Simulation summary

## Ca3Tc4Ru2Si6 (I4/mmm, no. 139)
r2SCAN results
site magnetic moment (max.): 0.75 μB
magnetic polarization J: 0.00 T
magnitude of the spin polarization at the Fermi level: 0.0 %
E(lowest non-FM order) − E(FM): -6 meV per magnetic atom

## UNb3 (P4/mmm, no. 123)
PBE results
D_calc: 11.26 g cm⁻³
cohesion energy: 6.59 eV per atom
total density of states (TDOS) at EF: 2.01 per eV per atom